xenotime yttrium orthophosphate, nickel replacing yttrium, defect formation energy minimized over growth conditions by r2SCAN with HSE06 band edges -> formation energy with Fermi level at valence band top (charge +1) 2.46 eV, formation energy with Fermi level at valence band top (charge 0) 2.99 eV, formation energy with Fermi level at valence band top (charge -1) 4.20 eV, formation energy with Fermi level at valence band top (charge -2) 9.74 eV, formation energy with Fermi level at valence band top (charge -3) 16.97 eV
tilasite (CaMg(AsO4)F), chlorine replacing oxygen, at (0.18, 0.44, 0.92), Wyckoff 8f, defect E_form minimized over allowed chemical potentials by r2SCAN with HSE06 band edges -> formation energy with Fermi level at valence band top (charge +1) -1.51 eV, formation energy with Fermi level at valence band top (charge 0) 2.78 eV, formation energy with Fermi level at valence band top (charge -1) 6.64 eV
barium monotelluride in P63/mmc, vacant tellurium site, defect formation energy minimized over growth conditions by r2SCAN+rVV10 with HSE06 band edges (remark: further charges may be stable) -> formation energy with Fermi level at valence band top (charge +2) -2.13 eV, formation energy with Fermi level at valence band top (charge +1) -1.20 eV, formation energy with Fermi level at valence band top (charge 0) 0.67 eV
rhombohedral lanthanum oxide fluoride in R-3m, lanthanum self-interstitial, defect formation energy minimized over growth conditions by r2SCAN with HSE06 band edges (remark: further charges may be stable) -> formation energy with Fermi level at valence band top (charge +3) -8.11 eV